Simulation summary

Crystal, System, Functional, Remark, Result
Al(N(CH3)2)I2 adsorbed on the aluminum-terminated (110) face of D0₂₃-type ZrAl3, -, r²SCAN+rVV10//rev-vdW-DF2, "the same calculation in rev-vdW-DF2 missed its lab check on binding energies; some starts fell apart, so it may be short-lived", Gibbs free energy change on adsorption (harmonic) at 200 °C and 10 Pa -1.48 eV; Gibbs free energy change on adsorption (harmonic) at 300 °C and 10 Pa -1.18 eV; Gibbs free energy change on adsorption (harmonic) at 400 °C and 10 Pa -0.89 eV
amorphous indium gallium oxide (3:1 In:Ga) with one O replaced by Cl, "at the oxygen site with four indium nearest neighbours at 2.15, 2.16, 2.17 and 2.21 Å prior to defect formation", HSE06 (relaxed in HSE06), a learned potential made the glass; not checked against measurements; one site in one model; includes a lasting rearrangement of the glass, "reaction energy Er for occupying the vacant O site from ½Cl2 (charge state going from 0 to +1, electron chemical potential at the CBM, negative if downhill) -2.15 eV"
amorphous HfO2 surface with OH at an areal density of 6.7 nm⁻², "O atom (in C7H12HfNO; bonded to H and Hf, and to Hf of the surface) of the adsorbed product of the step O-Hf(C5H5)(NMe2)2* + H2O → O-Hf(C5H5)(NMe2)(OH)* + HNMe2 (earlier: HfCp(NMe2)3 binds at O-H and loses NMe2 as HNMe2), surface coverage 0.84 nm⁻²", r²SCAN ΔSCF on r²SCAN+rVV10 geometries, "its lab check passed, but had no case like this; one small patch, and a learned potential made the glass; the product may have lower forms", "O 1s binding energy (referenced to the vacuum level of the adsorbate-free surface, calibrated to one measured line) 536.36 eV; O 1s relative binding energy (substrate line set to zero) 2.01 eV; initial-state O 1s chemical shift referenced to the substrate signal 0.93 eV; final-state relaxation term in BE(O 1s) − BE(substrate O 1s) 1.08 eV"
bixbyite indium oxide, "nearest-neighbor Si_In–Mg_In pair, charge 0, C1 symmetry, local vibrational mode: the highest of 6 found about its light atoms, mainly a stretch of O-Si", r²SCAN, "its lab check passed, but had no case like this; the structure may be metastable in r2SCAN; further local modes may be missing", "harmonic frequency ω 798 cm-1; harmonic LVM frequency ω with ³⁰Si instead of ²⁸Si as the defect Si atom 785 cm-1; ω_harm (¹⁶O→¹⁸O, one O at 1.67 Å from defect Si) 785 cm-1"